BaGd2PdO5 in P4/mbm by r²SCAN shifted to the HSE06 gap -> direct absorption onset at α = 1 μm⁻¹ 4.10 eV, calculated offset of the absorption onset above the band gap 0.15 eV, direct absorption onset at α = 10 μm⁻¹ 4.37 eV, 589 nm absorption coefficient due to k-conserving transitions 0.00 per μm, ideal solar cell efficiency for a 0.5 μm thick absorber with direct absorption only 0.0 %
Ti3Ni2Si4 in C2/m by r2SCAN -> average atomic basin volume of titanium from Bader analysis 10.2 Å3, average atomic basin volume of nickel from Bader analysis 14.0 Å3, average atomic basin volume of silicon from Bader analysis 15.8 Å3
CaSc3Pt4 in P4/mmm by r2SCAN -> volume per atom 18.4 Å³ per atom
TiIrAu in Cmcm by r2SCAN -> average imaginary part of the interband relative permittivity (800–2500 nm) 25
Tl5Zr2F13 in C2/m by r2SCAN -> volume per atom 18.7 Å³ per atom
Ni12ZnGe3 in P4/mmm by r2SCAN -> DOS at the Fermi level 0.57 per eV per atom
CsCrGe2Br8 in P-3 by r²SCAN+U+rVV10 -> volume per atom 30.7 Å³ per atom
beta-K2SO4 by r2SCAN -> effective mass of electrons along the crystallographic a axis 0.51 m_e, electron m* (∥ c) 0.53 m_e, electron effective mass me* along the b direction 0.53 m_e